Simulation summary

InPSb (Sb fraction 0.125)/InP, (001) orientation, at the in-plane lattice constant of InP0.875Sb0.125; HSE06 + SOC; electron barrier from the first layer into the second layer 0.0949 eV; hole barrier from the first layer into the second layer 0.230 eV; calculated bandgap of the first layer 0.915 eV; calculated bandgap of the second layer 1.24 eV
β-Al0.75In0.25GaO3/β-Al1.5In0.25Ga0.25O3, (010) orientation, at the in-plane lattice constant of β-Al0.75In0.25GaO3; a dielectric-dependent hybrid + SOC; electron barrier from the first layer into the second layer 0.461 eV; calculated bandgap of the first layer 5.55 eV; calculated bandgap of the second layer 6.19 eV
SiGe (Ge fraction 0.90625)/ZnS0.75Se0.0625Te0.1875, (110) orientation, at the in-plane lattice constant of GaAs; HSE06 + SOC (remark: this method failed a lab check: barrier for electrons); electron barrier from the first layer into the second layer 0.0159 eV
InP/In0.75Ga0.25As0.3125P0.6875, (001) orientation, at the in-plane lattice constant of In0.75Ga0.25As0.3125P0.6875; HSE06 + SOC; electron barrier from the first layer into the second layer -0.0937 eV; hole barrier from the first layer into the second layer -0.137 eV; calculated bandgap of the first layer 1.40 eV; calculated bandgap of the second layer 1.17 eV
GaAsSb (Sb fraction 0.5)/Al0.8125Ga0.1875As0.8125Sb0.1875, (001) orientation, at the in-plane lattice constant of InP; HSE06 + SOC; electron barrier from the first layer into the second layer 0.244 eV; hole barrier from the first layer into the second layer 0.548 eV; calculated bandgap of the first layer 0.741 eV; calculated bandgap of the second layer 1.53 eV
HgCdSe (Hg fraction 0.6875)/HgMgSe (Hg fraction 0.5625), (001) orientation, at the in-plane lattice constant of ZnTe; HSE06 + SOC; electron barrier from the first layer into the second layer 0.615 eV; hole barrier from the first layer into the second layer 0.357 eV; calculated bandgap of the first layer 0.178 eV; calculated bandgap of the second layer 1.15 eV
GaAsP (P fraction 0.875)/AlGaAs (Al fraction 0.875), (001) orientation, at the in-plane lattice constant of GaAs; HSE06 + SOC; electron barrier from the first layer into the second layer 0.0825 eV; hole barrier from the first layer into the second layer 0.267 eV; calculated bandgap of the first layer 1.61 eV; calculated bandgap of the second layer 1.96 eV
GaSb/InAlSb (In fraction 0.0625), (001) orientation, at the in-plane lattice constant of AlSb; HSE06 + SOC; electron barrier from the first layer into the second layer 0.572 eV; hole barrier from the first layer into the second layer 0.453 eV; calculated bandgap of the first layer 0.466 eV; calculated bandgap of the second layer 1.49 eV
AlAsP (P fraction 0.4375)/AlGaAs (Al fraction 0.375), (110) orientation, at the in-plane lattice constant of GaAs; HSE06 + SOC; electron barrier from the first layer into the second layer 0.341 eV; hole barrier from the first layer into the second layer -0.519 eV; calculated bandgap of the first layer 1.99 eV; calculated bandgap of the second layer 1.81 eV
GaAsSb (Sb fraction 0.875)/GaAsSb (Sb fraction 0.4375), (001) orientation, at the in-plane lattice constant of GaAs0.5625Sb0.4375; HSE06 + SOC; electron barrier from the first layer into the second layer -0.347 eV; hole barrier from the first layer into the second layer 0.427 eV; calculated bandgap of the first layer 0.679 eV; calculated bandgap of the second layer 0.758 eV
CdTe/ZnMgTe (Zn fraction 0.375), (001) orientation, at the in-plane lattice constant of Zn0.375Mg0.625Te; HSE06 + SOC; electron barrier from the first layer into the second layer 0.746 eV; hole barrier from the first layer into the second layer 0.519 eV; calculated bandgap of the first layer 1.22 eV; calculated bandgap of the second layer 2.49 eV
β-(In0.125Ga0.875)2O3/β-(Al0.125Ga0.875)2O3, (001) orientation, at the in-plane lattice constant of β-(Al0.125Ga0.875)2O3; a dielectric-dependent hybrid + SOC; electron barrier from the first layer into the second layer 0.395 eV; calculated bandgap of the first layer 4.90 eV; calculated bandgap of the second layer 5.30 eV
CdSTe (Te fraction 0.25)/InAlAs (In fraction 0.5), (110) orientation, at the in-plane lattice constant of InP; HSE06 + SOC (remark: this method failed a lab check: barrier for electrons); electron barrier from the first layer into the second layer 0.474 eV
HgMgTe (Hg fraction 0.1875)/HgCdTe (Hg fraction 0.375), (001) orientation, at the in-plane lattice constant of Hg0.375Cd0.625Te; HSE06 + SOC; electron barrier from the first layer into the second layer -0.819 eV; hole barrier from the first layer into the second layer -0.584 eV; calculated bandgap of the first layer 2.01 eV; calculated bandgap of the second layer 0.604 eV
GaAs/AlAsP (P fraction 0.3125), (110) orientation, at the in-plane lattice constant of GaAs; HSE06 + SOC; electron barrier from the first layer into the second layer -0.00755 eV; hole barrier from the first layer into the second layer 0.686 eV; calculated bandgap of the first layer 1.30 eV; calculated bandgap of the second layer 1.98 eV
SiGe (Ge fraction 0.15625)/Ge, (110) orientation, at the in-plane lattice constant of Si; HSE06 + SOC; electron barrier from the first layer into the second layer 0.102 eV; hole barrier from the first layer into the second layer -0.923 eV; calculated bandgap of the first layer 0.993 eV; calculated bandgap of the second layer 0.173 eV
Al0.0625Ga0.9375As0.5P0.375Sb0.125/Al0.375Ga0.625As0.8125Sb0.1875, (001) orientation, at the in-plane lattice constant of GaAs; HSE06 + SOC; electron barrier from the first layer into the second layer 0.0720 eV; hole barrier from the first layer into the second layer -0.101 eV; calculated bandgap of the first layer 1.52 eV; calculated bandgap of the second layer 1.49 eV
InAsP (P fraction 0.3125)/GaAsSb (Sb fraction 0.75), (110) orientation, at the in-plane lattice constant of AlP0.0625Sb0.9375; HSE06 + SOC; electron barrier from the first layer into the second layer 0.428 eV; hole barrier from the first layer into the second layer -0.613 eV; calculated bandgap of the first layer 0.392 eV; calculated bandgap of the second layer 0.208 eV
LaScO3/BaZr0.5Sn0.5O3 on LaScO3(001); a dielectric-dependent hybrid + SOC (remark: this method failed a lab check: barrier for electrons); electron barrier from the first layer into the second layer 0.0470 eV
Mg0.25Zn0.75O/Mg0.0625Cd0.0625Zn0.875O on GaN(0001); HSE06 + SOC; electron barrier from the first layer into the second layer -0.449 eV; calculated bandgap of the first layer 3.02 eV; calculated bandgap of the second layer 2.41 eV
Ge/In0.3125Al0.6875As0.25P0.75, (110) orientation, at the in-plane lattice constant of GaAs; HSE06 + SOC (remark: this method failed a lab check: barrier for electrons); electron barrier from the first layer into the second layer 0.0675 eV
SrZrO3/SrHf0.75Sn0.25O3, (001) orientation, at the in-plane lattice constant of KTaO3; a dielectric-dependent hybrid + SOC (remark: this method failed a lab check: barrier for electrons); electron barrier from the first layer into the second layer 0.923 eV
KNbO3/BaTiO3, (001) orientation, at the in-plane lattice constant of KNbO3; a dielectric-dependent hybrid + SOC (remark: this method failed a lab check: barrier for electrons); electron barrier from the first layer into the second layer 0.438 eV
GaAs/Al0.1875Ga0.8125As0.75P0.25, (001) orientation, at the in-plane lattice constant of GaAs; HSE06 + SOC; electron barrier from the first layer into the second layer 0.249 eV; hole barrier from the first layer into the second layer 0.179 eV; calculated bandgap of the first layer 1.30 eV; calculated bandgap of the second layer 1.73 eV